## BaSrPd2As2 [P-3m1]
r²SCAN+rVV10 results
V_zz(Ba): -7.80 ×10²¹ V/m²
EFG asymmetry parameter η at the Ba site: 0.00
absolute value of the nuclear quadrupole coupling constant of barium: 44.5 MHz
highest nuclear quadrupole resonance frequency of barium: 22.3 MHz
V_zz(Sr): -2.02 ×10²¹ V/m²
EFG asymmetry parameter η at the Sr site: 0.00

## Cs2MgZnF6 [R-3m]
r2SCAN results
V_zz(Mg): -0.016 ×10²¹ V/m²
EFG asymmetry parameter η at the Mg site: 0.00
absolute value of the nuclear quadrupole coupling constant of magnesium: 0.075 MHz
highest nuclear quadrupole resonance frequency of magnesium: 0.022 MHz

## RhPd2In4 [I4/mmm]
r2SCAN results
V_zz(Rh): 1.65 ×10²¹ V/m²
EFG asymmetry parameter η at the Rh site: 0.00
V_zz(Pd): -2.64 ×10²¹ V/m²
EFG asymmetry parameter η at the Pd site: 0.66
absolute value of the nuclear quadrupole coupling constant of palladium: 42.2 MHz
highest nuclear quadrupole resonance frequency of palladium: 11.8 MHz

## Ag2CoCr2S6 [C2/m]
r2SCAN results
V_zz(Ag): -20.7 ×10²¹ V/m²
EFG asymmetry parameter η at the Ag site: 0.01
V_zz(Co): 0.80 ×10²¹ V/m²
EFG asymmetry parameter η at the Co site: 0.41
absolute value of the nuclear quadrupole coupling constant of cobalt: 8.13 MHz
highest nuclear quadrupole resonance frequency of cobalt: 1.71 MHz